compound & symmetry & system & functional & remark & result \\
\hline
Ba₃P₂Se₈ & P2₁/c, No. 14 & As_Se, 4e (0.12, 0.55, 0.15) & DFT-HSE06 & further charges may be stable & transition level ε(2+/+) measured from the VBM 0.09 eV; transition level ε(2+/+) measured down from the CBM 1.95 eV; transition level ε(+/-) measured from the VBM 0.90 eV; transition level ε(+/-) measured down from the CBM 1.14 eV \\
Ga₂Al₄O₉(101̄0) surface & P3̄c1, No. 165 & O termination above Al₂O₂ & DFT-r2SCAN & - & surface relaxation Δz of the outer O atoms (relative to the slab center, outward positive) 0.15 Å \\
Ba₂AsSe₃Br & Pnma, No. 62 & O_Br, at the allowed chemical potentials that minimize its formation energy & r2SCAN+rVV10 with HSE06 band edges & further charges may be stable & E_form at the VBM (q = +1) 3.40 eV; E_form at the VBM (q = 0) 2.62 eV; E_form at the VBM (q = -1) 3.09 eV \\
MgCd3Te4 & Amm2 & In on Cd's site, site 2a at 0 0 0.5 & DD-RSH-CAM & further charges may be stable & transition level ε(+/-) measured from the VBM 2.23 eV; transition level ε(+/-) measured down from the CBM 0.15 eV \\